DFT results

Task: estimate the r²SCAN+rVV10 result for Pt(111) on a Re-terminated ReB₂(0001) substrate.
Answer: work of adhesion (capped at twice the metal surface energy) 4.68 J/m²

Task: estimate the r²SCAN+rVV10 result for Sb(0001) on a Hf-terminated HfB₂(0001) substrate.
Answer: work of adhesion (capped at twice the metal surface energy) 0.42 J/m²

Q: What does r²SCAN+rVV10 give for Au(111) on a Ta₂C(0001) substrate?
A: The work of adhesion (capped at twice the metal surface energy) is 2.67 J/m².

Q: What does r²SCAN+rVV10 give for Pb(001) on a B-terminated Mo₂B(001) substrate?
A: The work of adhesion (capped at twice the metal surface energy) is 1.07 J/m².

Q: What does r²SCAN+rVV10 give for Sb(0001) on Sc-ended ScB2(11−21) (aluminium diboride structure)?
A: The work of adhesion (capped at twice the metal surface energy) is 0.70 J/m².

Task: estimate the r²SCAN+rVV10 result for Zn(0001) on a MoN(0001) substrate.
Answer: work of adhesion (capped at twice the metal surface energy) 1.60 J/m²

Task: estimate the r²SCAN+rVV10 result for Cd(0001) on a TaSi₂(112̄1) substrate.
Answer: work of adhesion (capped at twice the metal surface energy) 1.02 J/m²

Q: What does r²SCAN+rVV10 give for Sr(111) on an Al-terminated AlB₂(0001) substrate (remark: this method failed its lab check)?
A: The work of adhesion (capped at twice the metal surface energy) is 0.98 J/m².